DFT results

## InAsO4 in I-4
r²SCAN+rVV10 results
D<sub>calc</sub>: 4.06 g/cm3
E<sub>hull</sub> (compound itself excluded from the hull): 179 meV/atom
E<sub>coh</sub>: 4.32 eV atom⁻¹

## TiH<sub>2</sub>Se<sub>4</sub> in No. 4
r²SCAN+D4 results
D<sub>calc</sub>: 4.20 g/cm3
E<sub>hull</sub> (compound itself excluded from the hull): 44 meV/atom

## WAl3B8 in P6/mmm
r²SCAN results
D<sub>calc</sub>: 5.74 g/cm3
E<sub>hull</sub> (compound itself excluded from the hull): 123 meV/atom
density of states at the Fermi energy: 0.27 per eV per atom

## In3AsTe2Br2 in P3m1
r²SCAN results
D<sub>calc</sub>: 4.85 g/cm3
E<sub>hull</sub> (compound itself excluded from the hull): 20 meV/atom
E<sub>coh</sub>: 2.78 eV atom⁻¹